Formula  Case  Theory  Remark  Result
clean (10-10)-oriented GaN surface  surface Ga atom (bonded to 3 N, and to N of the adsorbate; level with the adsorbate-free surface's top heavy atom) beside intact adsorbed SiMe3(NMe2), adsorbate coverage of 1.01 per nm²  PBEsol ΔSCF on r2SCAN+rVV10 geometries  its lab check passed, but had no case like this; at best metastable, as a reacted form is lower  Ga 2p3/2 core-level shift with respect to the substrate line 0.23 eV
hydroxylated (010) surface of β-Ga2O3 with OH densities of 5.8 nm⁻² (terminal) and 5.8 nm⁻² (bridging)  Ga atom (in C2H6GaO; bonded to O and C, and to 2 O of the surface) of the adsorbed product of the step O-GaEt2* + H2O → O-GaEt(OH)* + C2H6 (earlier: GaEt3 binds at O-H and loses Et as C2H6), adsorbate coverage of 0.73 per nm²  HSE06 ΔSCF on r2SCAN+rVV10 geometries  not checked against measurements; the product may have lower forms  Ga 2p3/2 chemical shift relative to Ga bonded to 3 C in gaseous triethylgallium 0.19 eV
clean (110)-oriented GaAs surface  surface Ga atom (bonded to 3 As, and to S of the adsorbate; 0.4 Å below the adsorbate-free surface's top heavy atom) beside intact adsorbed H2S, adsorbate coverage of 0.74 per nm²  HSE06 ΔSCF on r2SCAN+rVV10 geometries  its lab check passed, but had no case like this  Ga 2p3/2 core-level shift with respect to the substrate line 0.13 eV